Task: estimate the PBEsol result for Al4 Se2 Si1 Sn1 in I-4, #82.
Answer: theoretical direct band gap 1.038 eV

Q: What does AM05 give for Cs6 O1 Po2 in P-3m1, #164?
A: The theoretical direct band gap is 1.498 eV.

Task: estimate the r2SCAN+D3(BJ) result for ordered In<sub>0.5</sub>Ga<sub>0.5</sub>Se in P3m1, #156.
Answer: theoretical direct band gap 0.907 eV

Q: What does HSE06 give for ordered Si<sub>0.5</sub>Ge<sub>0.5</sub>O<sub>2</sub> in Cc, #9 (+1.6% (001) biaxial strain, out-of-plane dimension fixed)?
A: The theoretical direct band gap is 6.608 eV.

Task: estimate the HSE06 result for Ge1 Pb2 Te3 in P-3m1, #164.
Answer: theoretical direct band gap 1.028 eV, Voigt–Reuss–Hill shear modulus 31.43 GPa, Hill-averaged Young's modulus 76.54 GPa, elastic modulus C<sub>11</sub> 84.14 GPa, elastic modulus C<sub>12</sub> 16.83 GPa and elastic modulus C<sub>13</sub> 32.86 GPa

In experiments on unstrained Ga2 Se3 (α, sphalerite, F-43m), the smallest direct gap is 2.1 eV.
Q: What does HSE06 give for Ga2 Se3 in I4<sub>1</sub>md, #109 ((001)-plane biaxial strain: +2.4%)?
A: The theoretical direct band gap is 2.708 eV.

Task: estimate the M06-HF result for Bi1 Li2 O6 Ta1 in R3, #146 ((0001)-plane biaxial strain: +1.5%).
Answer: theoretical direct band gap 9.528 eV

Q: What does PBEsol give for I4 K1 Na1 Tl2 in P2/m, #10 ([100] axis strained by +3%, remaining dimensions unchanged)?
A: The theoretical direct band gap is 2.631 eV.

Q: What does PBEsol give for Be2 Cd2 S1 Te3 in Pmm2, #25 (with the lattice vectors of Be<sub>2</sub>Hg<sub>2</sub>STe<sub>3</sub>)?
A: The theoretical direct band gap is 1.074 eV.

Task: estimate the r2SCAN result for Lu2 Se3 in P-3m1, #164.
Answer: theoretical direct band gap 2.975 eV

Q: What does HSE06 give for Ag2CdZrO4 in I-4?
A: The theoretical direct band gap is 1.884 eV.

Task: estimate the HSEsol result for half-Heusler NbRuSb in F-43m (-2.4% biaxial strain in the (001) plane).
Answer: theoretical direct band gap 2.123 eV

Task: estimate the r2SCAN result for Mg2 O1 S1 in Cmmm, #65 (shear strain of +1.8% between the [010] and [100] directions).
Answer: theoretical direct band gap 2.805 eV

Q: What does DD-r2SCANH give for F1 Se1 Y1 in P6<sub>3</sub>/mmc, #194?
A: The theoretical direct band gap is 3.127 eV.

Q: What does HSE06 give for ordered BeSe<sub>0.5</sub>Te<sub>0.5</sub> in I-42d, #122 ((100)-plane biaxial strain: +2.25%)?
A: The theoretical direct band gap is 3.053 eV.

Task: estimate the optB88-vdW result for Cd4HgSe5 in I-4m2 (remark: doubtful: the gap is so narrow that the bands may be crossed or inverted).
Answer: theoretical direct band gap 0.075 eV

Q: What does HSE06 give for In1 N4 Sc1 Y2 in P4mm, #99 ((001)-plane biaxial strain: +2%)?
A: The theoretical direct band gap is 1.494 eV.

Q: What does DD-PBE0 give for spinel CdAl<sub>2</sub>O<sub>4</sub> (shear strain of +1.5% between the [110] and [001] directions)?
A: The theoretical direct band gap is 5.566 eV.

Q: What does LDA (VWN) give for Ba1 S2 in I4/mcm, #140 ((001)-plane biaxial strain: +0.5%)?
A: The theoretical direct band gap is 1.631 eV.

Task: estimate the B1WC result for C1 Ga4 O4 in I-4, #82 (ε_[110] = +1%, uniaxial).
Answer: theoretical direct band gap 3.357 eV

Task: estimate the LC-ωPBE result for RbK2ReO4 in I-4 (+0.8% biaxial strain in the (001) plane).
Answer: theoretical direct band gap 9.261 eV, total energy per atom referenced to zero strain 0.526 meV/atom and mean in-plane stress σ<sub>∥</sub> (positive = tensile) 0.538 GPa

Q: What does r2SCAN+D3(BJ) give for At1 Cl3 in Cmc2<sub>1</sub>, #36?
A: The theoretical direct band gap is 1.569 eV.

Task: estimate the PBEsol result for YScIn2N4 in P4mm.
Answer: theoretical direct band gap 0.575 eV

Q: What does HSE06+D3(BJ) give for HgHCl in P1?
A: The theoretical direct band gap is 3.386 eV, the m<sub>h</sub>* (harmonic average over directions) is 1.750 m0, the Voigt–Reuss–Hill shear modulus is 4.51 GPa, the Hill-averaged Young's modulus is 11.55 GPa, the ν (Hill average) is 0.281 and the aggregate compressional wave velocity V<sub>P</sub> is 1.596 km/s.